Simulation summary

According to TASK on r2SCAN+rVV10 geometries, a wurtzite Al0.67Sc0.33N(0001) capacitor with short-circuited W(110) electrodes (8 cation planes thick, ordered alloy with zigzag chains of the rarer cation, bcc W strained to fit the film, abrupt single-domain model, with 2/3 N added for each outermost cation at its top interface, polarized away from the top interface) (remark: the same calculation in HSE06 missed its lab check; an electrode reconstructed) has an electron Schottky barrier height with polarization pointing away from the interface of 2.37 eV, a Φ_n (P pointing toward the interface) of 1.82 eV, a Schottky barrier for holes Φ_Bp (P away from the contact) of 1.52 eV and a hole barrier height for polarization directed toward the interface of 2.07 eV.

At the HSE06 on r2SCAN geometries level, an O atom (bonded to 1 In and 3 Zn; 2.90 Å from the defect) at an O vacancy with one H 4.2 Å away (charge -1; as H on metal; the missing O was bonded to 2 In and 2 Zn; the metals nearest to the vacant site are In at 1.6 Å, Zn at 2.0 Å, Zn at 2.5 Å, In at 3.1 Å and Zn at 3.3 Å) in non-crystalline In-Zn oxide of metal composition In:Zn = 1:2 (remark: such values missed their lab check; a learned potential made the glass; it may ionize in a larger cell; metals trap two of the electrons, and in HSE06 such forms are almost never as stable as charge +1) shows a C_Q(¹⁷O) of 3.92 MHz.

At the DFT-PBEsol level, the band of the Ge-Si stretch of SiH3 bonded to Ge (one mode per cell) at the reacting site after the step SiH3Cl(g) → SiH3* + Cl* (at neighbouring atoms of two dimers in one row (bare Ge and bare Ge)) on otherwise hydrogen-saturated 2×1 silicon (001) surface (2.4 nm² cell) (remark: the product may have lower forms) shows a mean length of the bonds involved in the stretch of 2.379 angstrom.

At the rev-vdW-DF2 level, Al(CH3)2Cl adsorbed on Al-terminated γ-TiAl(110) precovered with 17.5 Al per nm² (1.37 nm² cell) (remark: an adsorbed state may be short-lived) shows a d_min(Al_ads-Al_surf) of 2.66 angstrom, a d(Cl_ads–Al_surf), shortest of 2.31 angstrom, a d_Al–C of the adsorbed species of 1.97 angstrom and a d_Al–Cl of the adsorbed species of 2.40 angstrom.